When In2HSe3I (space group Cm, #8) is calculated with r2SCAN+rVV10, the calculated bandgap energy is 0.08 eV.